Calculated properties

MoOCl3 (C2), N-for-O substitution (N_O), site fraction 1/6
functional: rVV10
remark: doubtful: the result may have an error that comes from the set-up or the analysis
largest single-site spin moment (m_max): 0.462 μ_B

YNi12 (I4/mmm)
functional: HSE06 hybrid DFT
largest single-site spin moment (m_max): 0.951 μ_B

TiWHf2O8 (Pm), Cl-for-O substitution (Cl_O) (site 6 of 8), site fraction 1/16
functional: BEEF-vdW
largest single-site spin moment (m_max): 1.811 μ_B

CaCoF4 (I41/a), (001) surface, 10.9 Å film
functional: DFT-LDA
largest single-site spin moment (m_max): 2.730 μ_B

mcbirneyite (V2Cu3O8), Be-for-Cu substitution (Be_Cu) (5-fold site), site fraction 1/6
functional: r2SCAN meta-GGA
largest single-site spin moment (m_max): 0.707 μ_B

CoS2O6F2 (P-3)
functional: rVV10
largest single-site spin moment (m_max): 2.612 μ_B

Li2TlMnBr6 (P-1), (100) surface, 10.4 Å film
functional: HSE06 hybrid DFT
largest single-site spin moment (m_max): 4.043 μ_B

FeLaCa2O6 (R-3)
functional: optPBE-vdW
remark: not the ground state
largest single-site spin moment (m_max): 2.350 μ_B

VAgK2Cl6 (P-3m1)
functional: r2SCAN meta-GGA
largest single-site spin moment (m_max): 1.890 μ_B

TlCr5S8 (C2/m)
functional: SCAN+rVV10
remark: not the ground state
largest single-site spin moment (m_max): 2.996 μ_B

PuOBr (100) surface (P4/nmm), 10.1 Å thick film
functional: PBEsol+U
largest single-site spin moment (m_max): 4.316 μ_B

Al2FeBiO6 (R3)
functional: r2SCAN meta-GGA
remark: not the ground state
largest single-site spin moment (m_max): 4.036 μ_B